[PBEsol] Pd2Au3Cu (C2/m), Co substituting for Pd (site 1 of 3), 1 in 12 (remark: doubtful): substitution energy = 0.99 eV
[LDA] TiHf2TaSe8 (titanium hafnium tantalum selenide) (C2/m), Te at the Se position (next to 1 Hf and 2 Ta), sublattice concentration 1/24 (remark: doubtful: it includes the strain energy of another functional's geometry): substitution energy = 0.82 eV
[PBEsol] Hf3NbN4 (hafnium niobium nitride) (R-3m), Bi at the Nb position, sublattice concentration 1/4: substitution energy = 6.52 eV
[PBEsol] intermetallic TiCu6Al (Pmm2), Ga at the Al position, sublattice concentration 1/4: substitution energy = 0.46 eV
[r²SCAN] CuO (copper oxide) (I4/m), Al at the Cu position, sublattice concentration 1/16: substitution energy = -5.22 eV
[LDA] wurtzite-stannite Cu2HgGeS4 (Pmn2_1), Si at the Ge position, sublattice concentration 1/4 (remark: doubtful: it includes the strain energy of another functional's geometry): substitution energy = -0.90 eV
[LAK] intermetallic Mg2ZrPt3 (P4/mmm), Sc at the Zr position, sublattice concentration 1/4 (remark: doubtful: it includes the strain energy of another functional's geometry): substitution energy = -0.49 eV
[HSE06] ordered TaAs0.4P0.6 (P-6m2), B at the P position (site 2 of 2), sublattice concentration 1/9 (remark: doubtful: it includes the strain energy of another functional's geometry): substitution energy = 2.74 eV
[HSE06] Ca2RhIn3 (R-3m), Ti substituting for Ca, 1 in 8 (remark: doubtful: it includes the strain energy of another functional's geometry): substitution energy = 1.36 eV
[SevenNet-0+D3(BJ) (machine-learned potential)] SrSc2TiO6 (Pmn21), K substituting for Sr, 1 in 4: substitution energy = 3.46 eV
[PET-OMat-S+D3(BJ) (machine-learned potential)] intermetallic FeAl2 (Fddd), Rh at the Fe position, sublattice concentration 1/16: substitution energy = -1.23 eV
[PET-OMat-S+D3(BJ) (machine-learned potential)] In2GaAl3As6 (P3m1), Ge substituting for In (site 2 of 2), 1 in 8: substitution energy = 0.52 eV
[HSE06] MgAlB4 (magnesium aluminum boride) (P6/mmm), In at the Mg position, sublattice concentration 1/4 (remark: doubtful: it includes the strain energy of another functional's geometry): substitution energy = 2.51 eV
[r²SCAN] intermetallic BaSrCa2Cu (P2/m), La at the Ba position, sublattice concentration 1/6 (remark: doubtful: it includes the strain energy of another functional's geometry): substitution energy = 0.63 eV
[PBEsol] stannite-type Cu2ZnGeS4, vanadium at the Zn position, sublattice concentration 1/4 (remark: doubtful): substitution energy = 0.74 eV
[vdW-DF2] B3 MgSe, Cd at the Mg position, sublattice concentration 1/27: substitution energy = 1.67 eV